| Crystal | System | Method | Remark | Stable charge across the gap of In0.5Ga0.5As [e] |
|---|---|---|---|---|
| As dangling bond (backed by one As, one Ga and one In) with added H near the interface of Al2O3 on As-terminated In0.5Ga0.5As(001) | 1.3 Å into In0.5Ga0.5As from its As-terminated (001) underside, which forms interface 2 with Al2O3 | HSE06 | one site in one model; shallow levels aren't counted; a lower structure may be missing | 0.00 |